Relaxed structures from a DFT study of an adatom of Cl on free-standing monolayer WS2 (2H) under 2% biaxial compression

They can include metastable forms and reference structures, such as a clean host or a free molecule. Learned potentials proposed many of the starting structures, and made any amorphous part.

A slab (ClS72W36, charge +2, net moment 1 μB), relaxed in r2SCAN+rVV10:
109
Lattice="18.6395 0 0 -9.3197 16.1423 0 0 0 19" pbc="T T F"
S 0.001 1.801 6.969
S 3.107 1.792 6.969
S 6.212 1.792 6.961
S 9.319 1.796 6.961
S 12.43 1.792 6.967
S 15.53 1.799 6.969
S -1.551 4.483 6.968
S 1.554 4.483 6.964
S 4.66 4.485 6.961
S 7.769 4.484 6.96
S 10.872 4.481 6.961
S 13.977 4.487 6.966
S -3.108 7.172 6.961
S 0 7.176 6.962
S 3.11 7.174 6.961
S 6.213 7.172 6.962
S 9.318 7.176 6.961
S 12.428 7.174 6.961
S -4.661 9.866 6.961
S -1.551 9.865 6.96
S 1.553 9.863 6.962
S 4.659 9.865 6.965
S 7.769 9.867 6.969
S 10.872 9.861 6.966
S 6.208 12.549 6.971
S -6.212 12.555 6.969
S -3.108 12.553 6.962
S 0 12.558 6.961
S 3.109 12.555 6.967
S 9.324 12.552 6.969
S -7.761 15.242 6.969
S -4.659 15.248 6.964
S -1.551 15.246 6.961
S 1.551 15.244 6.966
S 4.653 15.245 6.97
S 7.768 15.245 6.997
W 6.217 -0.001 8.549
W 9.318 0.004 8.549
W 7.764 2.691 8.547
W 3.106 5.381 8.549
W 6.216 5.378 8.547
W 9.32 5.383 8.547
W 12.421 5.382 8.549
W -4.658 8.074 8.548
W -1.557 8.071 8.547
W 1.556 8.068 8.548
W 4.661 8.071 8.549
W 10.874 8.066 8.549
W -3.105 10.759 8.547
W 0.001 10.764 8.547
W -1.556 13.452 8.548
W 0.035 0.021 8.564
W 12.417 -0.001 8.556
W 15.501 0.018 8.564
W -1.556 2.693 8.558
W 1.556 2.697 8.556
W 4.664 2.694 8.55
W 10.874 2.689 8.55
W 13.979 2.698 8.556
W -3.106 5.382 8.551
W 0.004 5.384 8.551
W 7.765 8.069 8.55
W 3.104 10.76 8.551
W 6.209 10.753 8.557
W 9.326 10.76 8.556
W 12.426 10.758 8.551
W -7.764 13.449 8.559
W 1.553 13.449 8.551
W 7.766 13.413 8.565
W -4.655 13.455 8.551
W 4.657 13.452 8.559
W -6.208 16.139 8.556
S 7.769 15.246 10.028
S 0.007 1.817 10.148
S 3.115 1.797 10.139
S 6.215 1.793 10.136
S 9.317 1.797 10.135
S 12.422 1.797 10.141
S 15.525 1.814 10.149
S -1.551 4.493 10.14
S 1.556 4.492 10.14
S 4.661 4.487 10.135
S 7.769 4.484 10.134
S 10.87 4.483 10.135
S 13.975 4.495 10.138
S -3.108 7.176 10.136
S -0.001 7.179 10.135
S 3.109 7.174 10.135
S 6.212 7.17 10.135
S 9.319 7.173 10.136
S 12.429 7.174 10.135
S -4.657 9.865 10.136
S -1.551 9.864 10.133
S 1.55 9.861 10.135
S 4.653 9.858 10.139
S 7.769 9.857 10.141
S 10.878 9.854 10.138
S 6.197 12.536 10.148
S -6.203 12.551 10.139
S -3.105 12.551 10.135
S -0.003 12.555 10.135
S 3.101 12.55 10.141
S -7.744 15.239 10.149
S -4.65 15.246 10.139
S -1.551 15.245 10.135
S 1.542 15.242 10.138
S 4.637 15.243 10.148
S 9.335 12.539 10.15
Cl 7.772 15.252 12.04

A slab (ClS72W36, charge +1), relaxed in r2SCAN+rVV10:
109
Lattice="18.6395 0 0 -9.3197 16.1423 0 0 0 19" pbc="T T F"
S 0.003 1.801 6.965
S 3.106 1.793 6.965
S 6.213 1.794 6.957
S 9.32 1.794 6.957
S 12.428 1.792 6.965
S 15.531 1.801 6.965
S -1.553 4.484 6.964
S 1.555 4.486 6.961
S 4.661 4.483 6.957
S 7.767 4.484 6.956
S 10.873 4.483 6.957
S 13.978 4.486 6.961
S -3.107 7.174 6.958
S 0.001 7.174 6.958
S 3.108 7.174 6.958
S 6.214 7.174 6.958
S 9.319 7.174 6.957
S 12.426 7.174 6.958
S -4.66 9.864 6.958
S -1.553 9.865 6.957
S 1.554 9.864 6.958
S 4.659 9.862 6.962
S 7.767 9.866 6.965
S 10.874 9.862 6.961
S 6.209 12.55 6.966
S 9.325 12.549 6.966
S -6.212 12.555 6.964
S -3.106 12.555 6.958
S 0 12.555 6.958
S 3.107 12.555 6.964
S -7.759 15.243 6.965
S -4.657 15.245 6.961
S -1.553 15.246 6.958
S 1.551 15.245 6.961
S 4.654 15.244 6.966
S 7.767 15.245 6.988
W 6.216 0.002 8.544
W 9.318 0.002 8.544
W 4.662 2.691 8.545
W 7.767 2.691 8.542
W 10.871 2.691 8.545
W -3.108 5.384 8.546
W 0.002 5.384 8.546
W 3.11 5.382 8.544
W 6.214 5.38 8.542
W 9.319 5.38 8.542
W 12.424 5.382 8.544
W -4.66 8.071 8.543
W -1.553 8.071 8.543
W 1.554 8.071 8.543
W 4.661 8.068 8.544
W 7.767 8.069 8.545
W 10.873 8.068 8.544
W -6.211 10.758 8.546
W -3.106 10.761 8.543
W 0 10.761 8.543
W 3.105 10.758 8.547
W -4.656 13.452 8.546
W -1.553 13.452 8.543
W 1.55 13.452 8.547
W 0.033 0.018 8.558
W 15.502 0.018 8.559
W -1.553 2.694 8.553
W 1.556 2.699 8.551
W 13.978 2.698 8.551
W 6.208 10.755 8.552
W 9.326 10.755 8.551
W -7.762 13.45 8.553
W 4.657 13.45 8.554
W 7.767 13.415 8.559
W -6.204 16.14 8.551
W 3.099 16.14 8.551
S 7.768 15.246 10.016
S 0.008 1.816 10.141
S 3.114 1.797 10.134
S 6.216 1.795 10.129
S 9.318 1.795 10.129
S 12.42 1.797 10.134
S 15.526 1.816 10.142
S -1.553 4.494 10.134
S 1.558 4.494 10.133
S 4.663 4.485 10.129
S 7.767 4.484 10.128
S 10.871 4.485 10.129
S 13.976 4.494 10.133
S -3.106 7.178 10.13
S 0 7.178 10.13
S 3.107 7.174 10.129
S 6.214 7.171 10.13
S 9.32 7.171 10.13
S 12.427 7.174 10.129
S -4.656 9.863 10.13
S -1.553 9.864 10.128
S 1.551 9.863 10.13
S 4.654 9.856 10.133
S 7.767 9.857 10.135
S 10.88 9.855 10.133
S 6.198 12.537 10.142
S 9.336 12.537 10.142
S -6.204 12.55 10.134
S -3.103 12.553 10.13
S -0.003 12.553 10.13
S 3.099 12.55 10.134
S -7.742 15.24 10.141
S -4.648 15.244 10.133
S -1.553 15.245 10.129
S 1.543 15.244 10.133
S 4.637 15.24 10.142
Cl 7.772 15.249 12.044

A slab (ClS72W36, charge +1, net moment 2 μB), relaxed in r2SCAN+rVV10:
109
Lattice="18.6395 0 0 -9.3197 16.1423 0 0 0 19" pbc="T T F"
S 0.001 1.8 6.732
S 3.109 1.793 6.738
S 6.212 1.793 6.739
S 9.32 1.796 6.739
S 12.427 1.793 6.738
S 15.53 1.797 6.732
S -1.551 4.485 6.738
S 1.552 4.485 6.738
S 4.66 4.486 6.739
S 7.768 4.483 6.739
S 10.871 4.483 6.739
S 13.979 4.488 6.738
S -3.108 7.174 6.74
S 0 7.177 6.74
S 3.108 7.174 6.739
S 6.211 7.173 6.739
S 9.32 7.176 6.739
S 12.429 7.174 6.739
S -4.659 9.867 6.739
S -1.551 9.864 6.74
S 1.551 9.864 6.739
S 4.659 9.866 6.738
S 7.768 9.863 6.737
S 10.873 9.862 6.738
S -6.21 12.553 6.738
S -3.108 12.554 6.74
S 0 12.557 6.74
S 3.107 12.553 6.738
S 6.208 12.551 6.732
S 9.323 12.554 6.732
S -7.764 15.243 6.732
S -4.658 15.247 6.738
S -1.551 15.244 6.739
S 1.55 15.244 6.738
S 4.656 15.247 6.732
S 7.768 15.244 6.723
W 0.006 0.006 8.314
W 6.216 -0.001 8.325
W 9.32 0.003 8.325
W 15.53 0.002 8.314
W 1.555 2.691 8.322
W 4.66 2.693 8.324
W 7.764 2.689 8.325
W 10.875 2.689 8.325
W 13.98 2.695 8.322
W 17.084 2.689 8.321
W -3.104 5.38 8.324
W 0 5.384 8.324
W 3.105 5.38 8.325
W 6.216 5.38 8.325
W 9.32 5.383 8.325
W 12.424 5.38 8.325
W -4.66 8.074 8.326
W -1.555 8.07 8.326
W 1.556 8.07 8.326
W 4.66 8.074 8.325
W 7.765 8.07 8.324
W 10.875 8.07 8.325
W -3.104 10.761 8.326
W 0 10.764 8.326
W 3.105 10.76 8.324
W 6.214 10.76 8.322
W 9.321 10.764 8.322
W 12.425 10.76 8.324
W 7.765 13.444 8.314
W -7.765 13.451 8.321
W -4.659 13.455 8.324
W -1.555 13.451 8.326
W 1.555 13.451 8.324
W 4.66 13.455 8.321
W -6.214 16.14 8.322
W 3.104 16.14 8.322
S 0 1.796 9.908
S 3.107 1.792 9.909
S 6.211 1.793 9.911
S 9.32 1.796 9.911
S 12.429 1.792 9.909
S 15.531 1.793 9.908
S -1.551 4.481 9.909
S 1.551 4.483 9.91
S 4.66 4.486 9.911
S 7.768 4.483 9.911
S 10.871 4.483 9.911
S 13.98 4.486 9.91
S -3.108 7.173 9.911
S 0 7.176 9.911
S 3.109 7.173 9.911
S 6.212 7.174 9.911
S 9.32 7.177 9.911
S 12.428 7.173 9.911
S -4.66 9.867 9.911
S -1.551 9.864 9.912
S 1.552 9.864 9.911
S 4.66 9.867 9.91
S 7.768 9.865 9.909
S 10.871 9.864 9.91
S -6.213 12.555 9.909
S -3.109 12.555 9.911
S 0.001 12.558 9.911
S 3.11 12.555 9.909
S 6.211 12.554 9.908
S 9.32 12.557 9.908
S -7.767 15.245 9.908
S -4.66 15.248 9.91
S -1.551 15.245 9.911
S 1.552 15.245 9.91
S 4.66 15.248 9.908
S 7.769 15.244 9.854
Cl 7.81 15.216 12.277

A slab (ClS72W36, net moment 1 μB), relaxed in r2SCAN+rVV10:
109
Lattice="18.6395 0 0 -9.3197 16.1423 0 0 0 19" pbc="T T F"
S 0.002 1.797 6.713
S 3.108 1.794 6.717
S 6.214 1.794 6.717
S 9.321 1.794 6.717
S 12.427 1.794 6.717
S 15.533 1.797 6.713
S -1.552 4.485 6.717
S 1.555 4.486 6.717
S 4.661 4.484 6.717
S 7.768 4.484 6.717
S 10.874 4.484 6.717
S 13.98 4.485 6.717
S -3.106 7.175 6.717
S 0.001 7.175 6.717
S 3.108 7.175 6.717
S 6.214 7.174 6.717
S 9.321 7.174 6.717
S 12.427 7.174 6.717
S -4.658 9.865 6.717
S -1.552 9.865 6.717
S 1.554 9.865 6.717
S 4.66 9.864 6.717
S 7.767 9.865 6.717
S 10.875 9.864 6.717
S -6.211 12.555 6.717
S -3.105 12.555 6.717
S 0.001 12.555 6.717
S 3.107 12.555 6.717
S 6.211 12.553 6.713
S 9.323 12.553 6.713
S -7.762 15.244 6.713
S -4.657 15.245 6.717
S -1.552 15.245 6.717
S 1.553 15.245 6.717
S 4.658 15.244 6.713
S 7.767 15.245 6.707
W 0.007 0.004 8.296
W 3.109 -0.001 8.301
W 6.214 0 8.302
W 9.321 0 8.302
W 12.426 -0.001 8.301
W 15.528 0.004 8.296
W -1.552 2.69 8.301
W 1.554 2.692 8.301
W 4.661 2.69 8.302
W 7.767 2.69 8.302
W 10.874 2.69 8.302
W 13.981 2.692 8.301
W -3.106 5.381 8.302
W 0.001 5.381 8.302
W 3.108 5.381 8.302
W 6.214 5.381 8.302
W 9.321 5.381 8.302
W 12.427 5.381 8.302
W -4.659 8.071 8.302
W -1.552 8.071 8.302
W 1.554 8.071 8.302
W 4.661 8.071 8.302
W 7.767 8.071 8.302
W 10.874 8.071 8.302
W -6.212 10.761 8.302
W -3.106 10.762 8.302
W 0.001 10.762 8.302
W 3.107 10.761 8.302
W 6.212 10.761 8.301
W 9.322 10.761 8.301
W 7.767 13.445 8.296
W -7.765 13.452 8.301
W -4.658 13.452 8.302
W -1.552 13.452 8.302
W 1.554 13.452 8.302
W 4.661 13.452 8.301
S 7.767 15.246 9.834
S 0.002 1.796 9.886
S 3.107 1.793 9.886
S 6.214 1.794 9.887
S 9.321 1.794 9.887
S 12.428 1.793 9.886
S 15.533 1.796 9.887
S -1.552 4.484 9.886
S 1.555 4.485 9.887
S 4.661 4.484 9.887
S 7.767 4.484 9.887
S 10.874 4.484 9.887
S 13.98 4.485 9.887
S -3.106 7.174 9.887
S 0.001 7.174 9.887
S 3.108 7.174 9.887
S 6.214 7.175 9.887
S 9.321 7.175 9.887
S 12.427 7.174 9.887
S -4.659 9.865 9.887
S -1.552 9.865 9.887
S 1.554 9.865 9.887
S 4.66 9.864 9.887
S 7.767 9.865 9.886
S 10.875 9.864 9.887
S -6.212 12.555 9.886
S -3.106 12.555 9.887
S 0.001 12.555 9.887
S 3.108 12.555 9.887
S 6.212 12.553 9.887
S 9.323 12.553 9.887
S -7.763 15.245 9.886
S -4.658 15.245 9.887
S -1.552 15.246 9.887
S 1.554 15.245 9.887
S 4.658 15.245 9.887
Cl 7.762 15.238 12.293

A slab (ClS72W36, charge +1), relaxed in HSE06:
109
Lattice="18.5744 0 0 -9.2872 16.0859 0 0 0 19" pbc="T T F"
S 0.003 1.794 6.978
S 3.095 1.787 6.975
S 6.192 1.788 6.967
S 9.288 1.788 6.967
S 12.385 1.786 6.976
S 15.476 1.793 6.979
S -1.548 4.468 6.975
S 1.549 4.47 6.971
S 4.644 4.468 6.967
S 7.739 4.468 6.966
S 10.834 4.467 6.967
S 13.929 4.47 6.971
S -3.096 7.149 6.968
S 0 7.149 6.968
S 3.096 7.15 6.967
S 6.192 7.149 6.967
S 9.286 7.149 6.967
S 12.382 7.149 6.967
S -4.644 9.83 6.968
S -1.548 9.831 6.967
S 1.548 9.831 6.968
S 4.643 9.829 6.972
S 7.739 9.832 6.975
S 10.836 9.828 6.972
S -6.191 12.511 6.975
S -3.095 12.512 6.968
S 0.001 12.512 6.968
S 3.097 12.512 6.975
S 6.188 12.507 6.978
S 9.292 12.505 6.978
S -7.732 15.191 6.978
S -4.641 15.193 6.971
S -1.547 15.193 6.967
S 1.547 15.193 6.972
S 4.638 15.192 6.979
S 7.74 15.192 7.011
W 6.195 0.002 8.549
W 9.285 0.002 8.549
W 7.74 2.682 8.547
W 3.099 5.364 8.549
W 6.192 5.362 8.547
W 9.286 5.361 8.547
W 12.38 5.363 8.549
W -4.644 8.043 8.548
W -1.548 8.043 8.548
W 1.548 8.043 8.548
W 4.644 8.04 8.549
W 10.835 8.04 8.549
W -3.095 10.724 8.548
W 0 10.724 8.548
W -1.547 13.405 8.548
W 0.035 0.02 8.569
W 3.105 -0.001 8.557
W 15.446 0.02 8.57
W -1.548 2.685 8.561
W 1.551 2.69 8.557
W 4.646 2.683 8.55
W 10.833 2.682 8.551
W 13.929 2.689 8.558
W -3.098 5.365 8.552
W 0.002 5.365 8.552
W 7.739 8.04 8.551
W -6.19 10.721 8.552
W 3.094 10.721 8.552
W 6.186 10.718 8.558
W 9.293 10.717 8.558
W -7.736 13.403 8.56
W -4.64 13.405 8.552
W 1.545 13.405 8.552
W 4.641 13.404 8.561
W 7.74 13.365 8.569
W 3.088 16.084 8.558
S 7.741 15.192 10.033
S 0.01 1.814 10.145
S 3.104 1.792 10.135
S 6.195 1.789 10.129
S 9.284 1.789 10.13
S 12.376 1.792 10.136
S 15.47 1.813 10.145
S -1.548 4.479 10.134
S 1.553 4.48 10.133
S 4.646 4.47 10.129
S 7.739 4.468 10.128
S 10.832 4.47 10.13
S 13.926 4.48 10.134
S 3.095 7.15 10.129
S 6.191 7.146 10.13
S 9.287 7.146 10.13
S 12.383 7.149 10.13
S -3.096 7.153 10.13
S 0 7.153 10.13
S -4.64 9.828 10.13
S -1.548 9.83 10.128
S 1.545 9.829 10.13
S 4.637 9.821 10.134
S 7.739 9.821 10.136
S 10.842 9.82 10.134
S -6.182 12.506 10.135
S -3.092 12.509 10.13
S -0.003 12.51 10.13
S 3.088 12.507 10.135
S 6.175 12.491 10.145
S 9.306 12.49 10.145
S -7.711 15.187 10.144
S -4.631 15.191 10.133
S -1.548 15.192 10.13
S 1.537 15.191 10.134
S 4.619 15.188 10.146
Cl 7.746 15.193 12.034

A slab (ClS72W36, net moment 1 μB), relaxed in HSE06:
109
Lattice="18.5744 0 0 -9.2872 16.0859 0 0 0 19" pbc="T T F"
S 0 1.788 6.695
S 3.095 1.787 6.694
S 6.191 1.787 6.692
S 9.288 1.787 6.692
S 12.384 1.787 6.694
S 15.479 1.788 6.695
S -1.548 4.468 6.694
S 1.548 4.469 6.693
S 4.643 4.468 6.692
S 7.739 4.468 6.691
S 10.835 4.468 6.692
S 13.931 4.469 6.693
S -3.096 7.149 6.692
S 0 7.149 6.692
S 3.096 7.149 6.692
S 6.192 7.149 6.692
S 9.287 7.149 6.692
S 12.383 7.149 6.692
S -4.644 9.83 6.693
S -1.548 9.83 6.692
S 1.548 9.83 6.692
S 4.643 9.83 6.693
S 7.739 9.831 6.694
S 10.835 9.83 6.693
S -6.192 12.511 6.694
S -3.096 12.511 6.692
S 0 12.511 6.692
S 3.096 12.512 6.694
S 6.191 12.511 6.695
S 9.288 12.511 6.695
S -7.739 15.191 6.695
S -4.643 15.192 6.693
S -1.548 15.192 6.692
S 1.548 15.192 6.693
S 4.643 15.192 6.695
S 7.739 15.192 6.696
W 0.006 0.003 8.277
W 3.097 -0.001 8.274
W 6.192 0 8.272
W 9.287 0 8.272
W 12.382 -0.001 8.274
W 15.473 0.003 8.277
W -1.548 2.681 8.276
W 1.548 2.683 8.274
W 4.644 2.681 8.272
W 7.739 2.681 8.272
W 10.835 2.681 8.272
W 13.931 2.683 8.274
W -3.096 5.362 8.273
W 0 5.363 8.273
W 3.096 5.362 8.272
W 6.192 5.362 8.272
W 9.287 5.362 8.272
W 12.383 5.362 8.272
W -4.644 8.043 8.272
W -1.548 8.043 8.272
W 1.548 8.043 8.272
W 4.644 8.042 8.272
W 7.739 8.043 8.272
W 10.835 8.042 8.272
W -6.191 10.723 8.273
W -3.096 10.724 8.272
W 0 10.724 8.272
W 3.095 10.723 8.273
W 6.19 10.723 8.274
W 9.289 10.723 8.274
W -7.739 13.404 8.276
W -4.643 13.405 8.273
W -1.548 13.405 8.272
W 1.547 13.405 8.273
W 4.643 13.405 8.276
W 7.739 13.398 8.278
S 7.739 15.192 9.822
S 0.002 1.793 9.857
S 3.097 1.788 9.854
S 6.192 1.788 9.852
S 9.287 1.788 9.852
S 12.382 1.788 9.854
S 15.477 1.793 9.857
S -1.548 4.47 9.854
S 1.549 4.47 9.854
S 4.644 4.468 9.852
S 7.739 4.468 9.852
S 10.835 4.468 9.852
S 13.93 4.47 9.854
S -3.096 7.15 9.853
S 0 7.15 9.853
S 3.096 7.149 9.852
S 6.191 7.149 9.852
S 9.287 7.148 9.852
S 12.383 7.149 9.853
S -4.643 9.83 9.853
S -1.548 9.83 9.853
S 1.547 9.83 9.853
S 4.642 9.828 9.854
S 7.739 9.829 9.854
S 10.836 9.828 9.854
S -6.19 12.51 9.855
S -3.095 12.511 9.853
S -0.001 12.511 9.853
S 3.094 12.51 9.855
S 6.187 12.506 9.858
S 9.291 12.506 9.858
S -7.733 15.191 9.857
S -4.641 15.192 9.854
S -1.548 15.192 9.852
S 1.546 15.192 9.854
S 4.638 15.191 9.858
Cl 7.74 15.191 12.309

A slab (ClS72W36, charge -1), relaxed in r2SCAN+rVV10:
109
Lattice="18.6395 0 0 -9.3197 16.1423 0 0 0 19" pbc="T T F"
S -0.008 1.789 6.679
S 3.105 1.79 6.676
S 6.213 1.791 6.678
S 9.321 1.791 6.679
S 12.429 1.79 6.678
S 15.541 1.79 6.681
S -1.554 4.476 6.687
S 1.549 4.484 6.677
S 4.659 4.483 6.677
S 7.767 4.482 6.678
S 10.875 4.483 6.679
S 13.983 4.484 6.679
S -3.105 7.171 6.684
S -0.002 7.172 6.683
S 3.104 7.175 6.678
S 6.212 7.174 6.677
S 9.321 7.174 6.678
S 12.429 7.174 6.68
S -4.659 9.864 6.682
S -1.553 9.864 6.684
S 1.552 9.865 6.682
S 4.658 9.866 6.678
S 7.767 9.865 6.676
S 10.875 9.865 6.679
S -6.214 12.557 6.682
S -3.106 12.554 6.683
S 0.001 12.555 6.683
S 3.108 12.558 6.682
S 6.212 12.558 6.676
S 9.322 12.557 6.676
S -7.773 15.249 6.685
S -4.663 15.244 6.682
S -1.553 15.244 6.681
S 1.557 15.245 6.683
S 4.667 15.249 6.686
S 7.767 15.254 6.679
W 3.103 0.001 8.266
W 6.212 -0.001 8.265
W 9.321 -0.001 8.265
W 12.431 0.001 8.267
W 15.542 0.004 8.277
W 18.632 0.005 8.276
W 1.547 2.686 8.255
W 4.658 2.689 8.261
W 7.767 2.688 8.263
W 10.875 2.689 8.262
W 13.986 2.687 8.257
W 17.087 2.681 8.279
W -3.106 5.377 8.269
W -0.001 5.377 8.268
W 3.105 5.379 8.261
W 6.213 5.38 8.261
W 9.321 5.38 8.262
W 12.428 5.379 8.263
W -4.659 8.07 8.267
W -1.553 8.07 8.269
W 1.552 8.07 8.265
W 4.659 8.071 8.262
W 7.766 8.071 8.261
W 10.874 8.071 8.263
W -6.213 10.762 8.265
W -3.106 10.761 8.267
W 0 10.761 8.267
W 3.107 10.763 8.265
W 6.213 10.763 8.26
W 9.32 10.763 8.26
W -7.769 13.454 8.266
W -4.66 13.452 8.267
W -1.553 13.451 8.267
W 1.555 13.452 8.267
W 4.663 13.454 8.266
W 7.767 13.459 8.255
S 3.1 1.796 9.846
S 6.211 1.794 9.847
S 9.322 1.794 9.848
S 12.434 1.796 9.848
S 1.553 4.476 9.847
S 4.659 4.482 9.845
S 7.766 4.483 9.846
S 10.874 4.482 9.846
S 13.981 4.476 9.849
S 3.107 7.172 9.847
S 6.213 7.174 9.845
S 9.319 7.174 9.846
S 12.426 7.172 9.849
S 4.662 9.866 9.847
S 7.766 9.866 9.844
S 10.871 9.866 9.848
S 6.219 12.559 9.846
S 9.314 12.559 9.846
S -1.553 15.246 9.85
S -0.001 1.792 9.867
S 15.536 1.792 9.868
S -1.553 4.478 9.859
S -3.107 7.171 9.852
S 0 7.171 9.852
S -4.661 9.864 9.851
S -1.553 9.864 9.853
S 1.555 9.864 9.85
S -6.216 12.556 9.85
S -3.107 12.555 9.852
S 0.001 12.555 9.852
S 3.11 12.556 9.85
S -7.771 15.248 9.856
S -4.662 15.247 9.85
S 1.557 15.247 9.851
S 4.666 15.248 9.857
S 7.767 15.247 9.866
Cl 17.092 0.902 12.324

A slab (ClS72W36, charge -1), relaxed in r2SCAN+rVV10:
109
Lattice="18.6395 0 0 -9.3197 16.1423 0 0 0 19" pbc="T T F"
S 0 1.79 6.609
S 3.103 1.791 6.618
S 6.212 1.792 6.618
S 9.32 1.792 6.619
S 12.428 1.793 6.618
S 15.537 1.792 6.618
S -1.552 4.481 6.617
S 1.553 4.481 6.618
S 4.659 4.483 6.618
S 7.766 4.483 6.619
S 10.874 4.483 6.619
S 13.981 4.483 6.618
S -3.106 7.174 6.619
S 0 7.173 6.618
S 3.106 7.173 6.619
S 6.212 7.174 6.619
S 9.32 7.174 6.619
S 12.427 7.174 6.619
S -4.66 9.865 6.619
S -1.553 9.865 6.619
S 1.554 9.865 6.619
S 4.66 9.865 6.619
S 7.767 9.866 6.618
S 10.873 9.866 6.618
S -6.215 12.557 6.617
S -3.107 12.555 6.618
S 0.001 12.555 6.619
S 3.108 12.555 6.618
S 6.216 12.557 6.617
S 9.32 12.558 6.618
S -7.769 15.247 6.609
S -4.662 15.246 6.617
S -1.554 15.245 6.619
S 1.555 15.245 6.619
S 4.663 15.246 6.617
S 7.77 15.247 6.608
W 0 -0.001 8.205
W 6.211 -0.001 8.202
W 9.32 -0.002 8.203
W 12.43 -0.001 8.202
W -1.544 2.685 8.201
W 1.546 2.685 8.2
W 4.658 2.688 8.201
W 7.766 2.689 8.203
W 10.875 2.689 8.203
W 13.982 2.689 8.201
W -3.105 5.379 8.202
W 0 5.379 8.202
W 3.105 5.379 8.202
W 6.212 5.38 8.203
W 9.32 5.38 8.203
W 12.428 5.38 8.203
W -4.659 8.071 8.203
W -1.553 8.071 8.203
W 1.553 8.071 8.203
W 4.659 8.071 8.203
W 7.766 8.072 8.202
W 10.873 8.072 8.203
W -6.214 10.763 8.202
W -3.106 10.762 8.203
W 0 10.761 8.204
W 3.107 10.762 8.203
W 6.214 10.763 8.202
W 9.32 10.764 8.201
W -7.766 13.461 8.2
W -4.661 13.452 8.202
W -1.553 13.451 8.203
W 1.555 13.451 8.203
W 4.662 13.453 8.201
W 7.767 13.462 8.2
W -6.222 16.137 8.2
W 6.223 16.137 8.199
S 0 1.78 9.799
S 3.1 1.789 9.787
S 6.21 1.792 9.787
S 9.32 1.793 9.787
S 12.431 1.793 9.787
S 15.54 1.789 9.787
S -1.55 4.478 9.787
S 1.551 4.477 9.787
S 4.658 4.481 9.787
S 7.766 4.483 9.787
S 10.874 4.483 9.787
S 13.982 4.481 9.787
S -3.106 7.172 9.787
S 0 7.172 9.787
S 3.106 7.172 9.787
S 6.213 7.174 9.787
S 9.32 7.175 9.787
S 12.427 7.174 9.787
S -4.661 9.866 9.787
S -1.553 9.864 9.788
S 1.554 9.864 9.788
S 4.661 9.866 9.787
S 7.768 9.868 9.787
S 10.872 9.868 9.787
S -6.217 12.56 9.787
S -3.108 12.556 9.787
S 0.001 12.555 9.788
S 3.11 12.556 9.787
S 6.218 12.561 9.786
S 9.32 12.562 9.787
S -4.667 15.246 9.787
S -1.555 15.245 9.788
S 1.556 15.245 9.787
S 4.668 15.246 9.786
S -7.777 15.251 9.798
S 7.778 15.252 9.798
Cl 9.298 16.105 12.392

A slab (ClS72W36, charge -1), relaxed in HSE06:
109
Lattice="18.5744 0 0 -9.2872 16.0859 0 0 0 19" pbc="T T F"
S -0.009 1.782 6.661
S 3.093 1.784 6.656
S 6.191 1.785 6.656
S 9.289 1.785 6.656
S 12.386 1.784 6.657
S 15.487 1.783 6.662
S -1.548 4.46 6.666
S 1.543 4.468 6.656
S 4.642 4.467 6.654
S 7.74 4.467 6.654
S 10.837 4.467 6.656
S 13.935 4.468 6.657
S -3.094 7.146 6.661
S -0.002 7.146 6.661
S 3.093 7.15 6.656
S 6.191 7.15 6.655
S 9.289 7.15 6.655
S 12.385 7.149 6.657
S -4.643 9.831 6.66
S -1.548 9.829 6.661
S 1.547 9.831 6.66
S 4.642 9.832 6.657
S 7.739 9.832 6.655
S 10.837 9.832 6.657
S -6.193 12.514 6.661
S -3.096 12.511 6.661
S 0.001 12.511 6.661
S 3.097 12.514 6.661
S 6.19 12.515 6.657
S 9.289 12.515 6.657
S -7.747 15.196 6.666
S -4.647 15.192 6.66
S -1.548 15.191 6.659
S 1.552 15.192 6.661
S 4.651 15.196 6.666
S 7.739 15.202 6.661
W 3.093 0.001 8.24
W 6.191 -0.001 8.238
W 9.288 -0.001 8.238
W 12.386 0.001 8.241
W 1.542 2.677 8.231
W 4.642 2.68 8.234
W 7.74 2.68 8.235
W 10.837 2.68 8.235
W 13.937 2.677 8.232
W -3.095 5.359 8.242
W -0.001 5.359 8.241
W 3.094 5.361 8.234
W 6.191 5.361 8.233
W 9.288 5.361 8.234
W 12.385 5.361 8.236
W -4.643 8.042 8.239
W -1.548 8.042 8.241
W 1.547 8.042 8.238
W 4.643 8.043 8.235
W 7.739 8.043 8.234
W 10.836 8.043 8.236
W -6.191 10.725 8.239
W -3.096 10.724 8.24
W 0 10.724 8.24
W 3.096 10.725 8.238
W 6.192 10.726 8.235
W 9.287 10.726 8.235
W -7.741 13.407 8.241
W -4.644 13.405 8.24
W -1.548 13.405 8.24
W 1.549 13.405 8.24
W 4.646 13.407 8.241
W 7.74 13.412 8.232
W 15.486 0.004 8.254
W 18.567 0.004 8.254
W 17.027 2.672 8.254
S -0.001 1.786 9.839
S 3.09 1.79 9.816
S 6.19 1.788 9.815
S 9.289 1.788 9.815
S 12.389 1.79 9.817
S 15.481 1.786 9.839
S -1.548 4.464 9.827
S 1.548 4.462 9.816
S 4.643 4.467 9.812
S 7.739 4.468 9.813
S 10.836 4.467 9.814
S 13.931 4.462 9.817
S -3.096 7.147 9.82
S 0.001 7.147 9.82
S 3.096 7.147 9.815
S 6.192 7.149 9.813
S 9.287 7.149 9.813
S 12.383 7.147 9.816
S -4.644 9.83 9.819
S -1.548 9.83 9.82
S 1.549 9.83 9.818
S 4.645 9.831 9.816
S 7.739 9.831 9.813
S 10.833 9.831 9.816
S -6.194 12.512 9.82
S -3.096 12.512 9.82
S 0.001 12.512 9.82
S 3.098 12.512 9.82
S 6.197 12.515 9.817
S 9.282 12.515 9.817
S -7.742 15.194 9.826
S -4.645 15.194 9.819
S -1.548 15.193 9.818
S 1.55 15.194 9.819
S 4.647 15.194 9.826
S 7.739 15.194 9.839
Cl 17.028 0.895 12.346
